DFT results

| formula | space group | case | functional | remark | result |
|---|---|---|---|---|---|
| CdIn4P4S | R3m | - | HLE16 | - | hole mass (harmonic mean over directions) 0.305 m_e |
| MgPd2Pt | P4/mmm | - | PBEsol | - | volume 14.9 Å³/atom |
| In4HfO8 | C2/m | - | HSE06 | doubtful | hole mass (harmonic mean over directions) 1.063 m_e |
| BaGeInSi2 | Imm2 | on the lattice of BaInGa2Ge | HSE06 | - | density of states within about 0.2 eV of the Fermi level 0.370 states/eV per atom |
| CInOSc | P63mc | - | MS0 | - | mean electron effective mass 0.32 m_e |
| LaSb2O4Br | P4/mmm | - | LDA | - | lowest optical phonon at the zone centre (negative if imaginary) 67.73 cm⁻¹ |
| MgPt | P4/mmm | - | LDA | doubtful | mean Fermi velocity 10.64 10⁵ m/s |
| Cs2PdBr4 | I4/mmm | on the lattice of Rb2PdBr4 | HSE06 | - | calculated smallest direct gap 2.860 eV |
| In2LaMg6 | P4/mmm | - | PBEsol | without LO-TO splitting | highest zone-center phonon frequency 258 cm-1 |
| FePt2Sb | I4/mmm | - | r2SCAN | - | lowest optical phonon at the zone centre (negative if imaginary) 22.30 cm⁻¹ |
| GeS4Si3Ti4 | I-42m | - | HSE06 | doubtful: it includes the strain energy of another functional's geometry | formation energy -1.01 eV/atom |
| CdTe3Zn2 | Cm | - | PBEsol | - | volume 29.8 Å³/atom |